BiSb2S2 [C2/m] by HSE06 hybrid DFT => calculated direct gap Eg^dir 0.68 eV